Calculated properties

PN2F5 in P1; SevenNet-l3i5+D3(BJ) (machine-learned potential) (remark: doubtful: it relaxed to a cell whose proportions differ from the given one's by over 8%); lowest optical phonon at the zone centre (negative if imaginary) 28.66 cm⁻¹